| formula | symmetry | case | method | result |
|---|---|---|---|---|
| CoRu<sub>3</sub> | C2/m | - | r2SCAN | lowest optical phonon at the zone centre (negative if imaginary) 113.3 cm⁻¹ |
| ScPt<sub>6</sub>Al | P4/mmm | - | PBEsol | lowest optical phonon at the zone centre (negative if imaginary) 83.65 cm⁻¹; resistivity from phonons at 300 K (in the basal plane) 19.35 μΩ cm; resistivity from phonons at 300 K (along c) 21.58 μΩ cm; electron-phonon coupling constant λ 0.335; electrons' mean free path at 300 K 6.077 nm |
| half-Heusler HfPtPb | F-43m | - | r2SCAN | lowest optical phonon at the zone centre (negative if imaginary) 130.0 cm⁻¹; mean lattice thermal conductivity at 300 K 9.313 W/(m K); mean lattice thermal conductivity at 300 K with a single isotope of each element 9.363 W/(m K) |
| Ti<sub>3</sub>Pt | Pm-3n | +2% biaxial strain in the (111) plane, other dimensions held | MEAM (force field) | lowest optical phonon at the zone centre (negative if imaginary) 99.22 cm⁻¹ |
| AuCd-type MoPt | - | -2.4% biaxial strain in the (010) plane, other dimensions held | r2SCAN | lowest optical phonon at the zone centre (negative if imaginary) 102.2 cm⁻¹ |
| Ga<sub>4</sub>NAs<sub>3</sub> | Amm2 | on the lattice of Al4NAs3 | PBEsol | lowest optical phonon at the zone centre (negative if imaginary) 48.81 cm⁻¹ |
| LiCa<sub>2</sub>AgI<sub>6</sub> | R3 | - | PBEsol | lowest optical phonon at the zone centre (negative if imaginary) 33.52 cm⁻¹; mean electronic relative permittivity 4.541; long-wavelength refractive index (mean over directions) 2.131; birefringence (extraordinary less ordinary index) 0.012 |
| IrPt<sub>3</sub>Rh<sub>4</sub> | R-3m | - | PET-OMat-S (machine-learned potential) | lowest optical phonon at the zone centre (negative if imaginary) 97.68 cm⁻¹ |
| Nb<sub>2</sub>Ru<sub>5</sub>Ir | Amm2 | - | PBEsol | lowest optical phonon at the zone centre (negative if imaginary) 41.10 cm⁻¹ |
| Cd<sub>2</sub>Zn<sub>2</sub>Se<sub>3</sub>Te | Pm | +6.75% shear strain between [001] and [010] | PBEsol | lowest optical phonon at the zone centre (negative if imaginary) 32.89 cm⁻¹ |
| RbK2NaI4 | P2/m, no. 10 | - | PET-MAD-S 1.6 (machine-learned potential) | lowest optical phonon at the zone centre (negative if imaginary) 30.98 cm⁻¹ |
| Ga<sub>3</sub>AlPN<sub>3</sub> | Pm | +1.6% uniaxial strain along [100] | SevenNet-0 (machine-learned potential) | lowest optical phonon at the zone centre (negative if imaginary) 92.11 cm⁻¹ |
| open-framework Si (Si24) | - | +1.6% uniaxial strain along [010], other dimensions held | SevenNet-l3i5 (machine-learned potential) | lowest optical phonon at the zone centre (negative if imaginary) 59.95 cm⁻¹ |
| InGaAl2Sb4 | P-4m2, no. 115 | - | PBEsol | lowest optical phonon at the zone centre (negative if imaginary) 38.28 cm⁻¹; mean lattice thermal conductivity at 300 K 14.89 W/(m K); lattice thermal conductivity across the c axis at 300 K 16.02 W/(m K); lattice thermal conductivity along the c axis at 300 K 12.62 W/(m K); mean lattice thermal conductivity at 300 K with a single isotope of each element 15.02 W/(m K) |
| SrLiBi | P-6m2 | - | PET-OMat-S (machine-learned potential) | lowest optical phonon at the zone centre (negative if imaginary) 68.95 cm⁻¹ |
| WO<sub>2</sub> | Fm-3m | - | HSE06 | lowest optical phonon at the zone centre (negative if imaginary) -450.1 cm⁻¹ |